First-principles data

With one-shot HSE06 on r²SCAN+rVV10 orbitals and geometries, we obtain for a free-standing (001) film of 6 cation layers cut from β (C2/m) Ga2O3 (indexed on a 12.2 × 3.0 × 5.8 Å cell, 2×1 cell, with 2 H2O taken up on each face per 37 Å² cell) (remark: not checked against measurements) an energy relative to the bulk β (C2/m) phase and free H2O at 0 K of -34.8 meV per cation.